Computed values

gaseous SnI2 (name: tin diiodide) was studied in G0W0@ωB97X-D3(BJ)//ωB97X-D3(BJ), where its BE of occupied level 1 (levels counted from the highest, degeneracies grouped) equals 9.1 eV.
Within PBEsol, H diffusion along the Σ7 (21-30)[0001] symmetric tilt grain boundary in hcp Ru (remark: the same calculation in r2SCAN missed its lab check) is found to have a relative energy of substitutional H, referenced to the most stable H state there of 1.10 eV and an interstitial hydrogen energy relative to the most stable hydrogen state there of 0.00 eV.
vacancy-compensated Al-doped Pca2₁ HfO$_2$, Al on 12.5% of cation sites and vacancies on 3.12% of O sites (Hf$_{28}$Al$_4$O$_{62}$ SQS (one configuration), (111) film strained biaxially by -2%, collective polarization reversal, anions crossing the cation planes, Pbcm-mediated) was studied in PBEsol (remark: the same calculation in r2SCAN+rVV10 missed its lab check; a more distorted form of the stress-free polar phase is lower; real films switch at far lower fields), where its intrinsic coercive field from the maximum slope of the switching path, forward equals 16.3 MV/cm and its intrinsic E$_c$ from the steepest slope of the path (backward) equals 17.0 MV/cm.
The ligand transfer F* + AlCl(CH3)2 → CH3* + AlFCl(CH3), which hands CH3 to a top Zr atom (originally bonded to 5 F and 3 O; already with 2 CH3 in place of as many F) on fluorinated monoclinic ZrO2(-111), with 18.0 F per nm² (1.33 nm² cell) was studied in r2SCAN+rVV10 (remark: the starting surface has a lower form; the surface is metastable, as it has a lower form), where its ZPE correction to E$_a$ (from the adsorbed state) equals 0.02 eV, its ZPE correction to the transition-state energy (vs. separated reactants) equals 0.07 eV and its ZPE contribution to the adsorption energy of the unreacted adsorbed state equals 0.05 eV.